compound & symmetry & method & B$_{0}$ [GPa] & experimental value \\
\hline
TaCo$_{2}$P$_{2}$ & P$\bar{3}$m1 & MACE-MPA-0 (machine-learned potential) & 180 & - \\
LaCuO2 & P63/mmc & AM05 & 107 & LaCuO2 (delafossite, R-3m): bulk modulus = 154 GPa (powder, 298 K, 3rd-order Birch-Murnaghan fit, high-pressure XRD) \\
PbZnSn$_{2}$Se$_{4}$ & C2/m & GGA-PBEsol & 48 & - \\
Ga$_{3}$AsSb$_{2}$ & P3m1 & r²SCAN & 58 & - \\